DFT-r2SCAN run on hexagonal Mn₄GaC₂As (#187), under 4.5 GPa pressure finished: (V − V0)/V0 = -3.234 %
DFT-r2SCAN run on β-Nb₂C, under 9 GPa pressure finished: (V − V0)/V0 = -3.303 %
DFT-HSE06 run on Sr2HfTiO6 (P4/mmm), at 5 GPa finished: (V − V0)/V0 = -2.554 %
DFT-r2SCAN run on Hf2V3Co (R-3m), at 10 GPa finished: (V − V0)/V0 = -5.041 %
DFT-r2SCAN run on rhombohedral Hg₇S₂Te₅ (#160), under 1 GPa pressure finished: (V − V0)/V0 = -2.173 %
DFT-r2SCAN run on Ti3Co13 (P-6m2), at 16 GPa (remark: doubtful) finished: (V − V0)/V0 = -6.623 %
DFT-PBEsol run on tetragonal Nd₂FeCoO₆ (#123), under 5 GPa pressure finished: (V − V0)/V0 = -2.596 %
DFT-r2SCAN run on tetragonal Hf₅AlRh₄ (#123), under 1.5 GPa pressure finished: (V − V0)/V0 = -1.010 %
HSE06+D3 run on rhombohedral Ge₂S₃H₂ (#148), under 3 GPa pressure finished: (V − V0)/V0 = -16.84 %
DFT-r2SCAN run on Fe5GaIn2 (P4/mmm), at 20 GPa finished: (V − V0)/V0 = -11.97 %
r2SCAN+rVV10 run on trigonal Sn₂Re₂Se₅Te₃ (#156), under 4 GPa pressure finished: (V − V0)/V0 = -7.745 %
DFT-r2SCAN run on tetragonal ZrNiGe (#129), under 5 GPa pressure finished: (V − V0)/V0 = -2.990 %
DFT-r2SCAN run on trigonal Hf₃Zr₆Ti₃Fe₂Se₄ (#157), under 1.5 GPa pressure finished: (V − V0)/V0 = -1.114 %
DFT-PBEsol run on tetragonal PbPr₂Sc₂O₇ (#139), under 2 GPa pressure finished: (V − V0)/V0 = -1.315 %
r2SCAN+D3(BJ) run on TaS2 (R-3m), at 2 GPa finished: (V − V0)/V0 = -3.923 %
DFT-HSE06 run on Cs2TaOBr5 (I4mm), at 4.5 GPa finished: (V − V0)/V0 = -21.60 %